Calculated properties

Q: What does HSE06 give for the (110) surface of TiVMoCo (P4mm) (4.3 Å film)?
A: The work function is 4.33 eV.

Task: estimate the HSE12 result for SmNi2Ge2 (I4/mmm).
Answer: net magnetic moment 1.14 μB per atom

Q: What does WC give for the (101) surface plane of tetragonal NiNb (P4/mmm) (13.2 Å film)?
A: The calculated band gap is 0.00 eV.

Q: What does HSE06+D3(BJ) give for monoclinic Pt₂Hf₃Se₁₀ (C2/m)?
A: The calculated widest gap near the Fermi level is 0.703 eV and the calculated gap between filled and empty levels is 0.703 eV.

Q: What does r2SCAN give for orthorhombic Cu₄Ba₄P₂SbAs (Imm2) (remark: doubtful: it includes the strain energy of another functional's geometry)?
A: The formation energy is -0.85 eV per atom.

Q: What does r2SCAN give for monoclinic Mg₅CdO₆ (Cm)?
A: The mean distance from Mg to its 4 nearest neighbours is 1.983 Å.

Q: What does PBEsol give for the (11-20) surface of Sc2PBi (P63/mmc) (5.7 Å film)?
A: The work function is 3.95 eV.

Task: estimate the PET-OMAD-S (machine-learned potential) result for orthorhombic Ga₂Ag₅Ba (Immm).
Answer: formation energy -0.15 eV per atom

Task: estimate the PET-MAD-S 1.6 (machine-learned potential) result for cubic Ga₂Ti₃N (P4₁32).
Answer: longitudinal speed of sound in a polycrystal 6.334 km/s, transverse speed of sound in a polycrystal 3.807 km/s and elastic Debye temperature 528.5 K

Experimentally, undoped AgCl (Fm-3m) has a band gap of 3.2 eV (298 K).
Task: estimate the PBEsol result for the Te_Cl defect in rock salt AgCl (12.5% Te).
Answer: calculated gap between filled and empty levels 0.000 eV and calculated widest gap near the Fermi level 0.267 eV

Task: estimate the PBEsol result for Ca2TiSiSe2O12 (C2) (remark: doubtful).
Answer: hole mass (harmonic mean over directions) 3.269 m_e

Task: estimate the PBEsol result for the (100) surface of Sr2ZnNAs (P21/m) (19.5 Å film).
Answer: ionization potential 2.21 eV

Q: What does PBEsol give for the Pd_Zn defect (6-fold site) in hexagonal Zn₅Sr (P6/mmm) (1 in 30)?
A: The density of states within about 0.4 eV of the Fermi level is 0.401 states/eV per atom.

Task: estimate the r2SCAN result for the S_Cl defect in orthorhombic La₂CN₃Cl (Cmmm) (1 in 4).
Answer: calculated widest gap near the Fermi level 2.162 eV and calculated gap between filled and empty levels 0.000 eV

Task: estimate the HSE06 result for the (110) surface plane of cubic Mo₃Nb (Fm3̄m) (8.9 Å film) (remark: doubtful).
Answer: density of states within about 0.2 eV of the Fermi level 0.593 states/eV per atom

Q: What does vdW-DF3-opt2 give for a (10-10) film of Sc3Pt2 (about 12 Å thick, with Ni for the outermost Pt)?
A: The density of states within about 0.2 eV of the Fermi level is 0.915 states/eV per atom.

Task: estimate the PBEsol result for the (010) surface plane of orthorhombic Zn₅PtLa₆ (Cmmm) (7.8 Å film).
Answer: work function 3.19 eV

Q: What does HSE06 give for monoclinic AlInPAs (Cm)?
A: The formation energy is -0.50 eV per atom.

Q: What does PET-OMat-S (machine-learned potential) give for cubic FeAlCa₆O₂ (Fm3̄m)?
A: The transverse speed of sound in a polycrystal is 3.625 km/s and the elastic Debye temperature is 419.6 K.

Q: What does HSE06 give for the (110) surface plane of tetragonal Al₂CuCoRu₂ (P4/mmm) (8.2 Å film)?
A: The work function is 4.68 eV.

Task: estimate the r2SCAN+SOC result for the Sn_Si defect (site 1 of 6) in tetragonal Ni₂PdSi₃ (P4mm) (1 in 24).
Answer: density of states within about 0.4 eV of the Fermi level 0.292 states/eV per atom

Q: What does r2SCAN give for the Nb_Y defect in tetragonal YC₂ (1 in 8)?
A: The density of states within about 0.4 eV of the Fermi level is 0.261 states/eV per atom.

Task: estimate the r2SCAN result for the V_Ag× defect (next to 2 Ag and 10 Au) in orthorhombic Ag₃Au₁₃ (Amm2) (32-atom cell).
Answer: mean outward shift of the defect site's first shell of neighbours -0.047 Å and largest shift of a host atom 0.076 Å

Q: What does r2SCAN give for the P_N defect (site 5 of 6) in monoclinic Zr₃Al₂Zn₃N₈ (Cm) (1 in 16)?
A: The lattice constant a is 11.36 Å, the lattice constant b is 6.968 Å, the lattice constant c is 5.349 Å, the mean distance from the doped site to its 4 nearest neighbours is 2.275 Å and the change in volume per atom is 2.944 %.

Q: What does PBEsol give for the V_Cs× defect (site 1 of 2) in trigonal CsC (P31m) (36-atom cell, C-rich)?
A: The formation energy is 3.12 eV.

Q: What does MEAM (force field) give for the (112̄0) surface plane of rhombohedral Ni₇Pd (R3̄m) (3.8 Å film)?
A: The surface energy is 1.88 J/m².

Q: What does HSEsol give for a (0001) film of Ge3N4 (about 8 Å thick, with P for the outermost N)?
A: The calculated smallest direct gap is 2.132 eV.

Task: estimate the r2SCAN result for the Co_Ni× defect in rhombohedral Al₄Ni₂CoIr (R3̄m) (32-atom cell).
Answer: density of states within about 0.4 eV of the Fermi level 0.303 states/eV per atom, spin polarisation near the Fermi level -4.19 %, net spin moment of the cell 8.205 μB and largest spin moment on one atom 1.282 μB

Q: What does PBEsol give for cubic Cd₃ZnTe₄ (P4̄3m)?
A: The hole mass (harmonic mean over directions) is 0.156 m_e.

Q: What does PBEsol+DMFT give for the P_B defect in tetragonal Co₂B (I4/mcm) (25% P)?
A: The largest lasting moment of a d shell in the paramagnet is 0.415 μB and the largest instantaneous moment of a d shell is 1.469 μB.

Q: What does HSE06 give for In substituting for Sn (site 2 of 3) in Sn3GeSi6 (R3m) (1 in 12) (remark: doubtful: it includes the strain energy of another functional's geometry)?
A: The substitution energy is 0.42 eV.

Q: What does HISS+SOC give for the (101̄0) surface plane of hexagonal Zn₃Pd₂Sc₃ (P6̄2m) (6.0 Å film)?
A: The work function is 3.39 eV.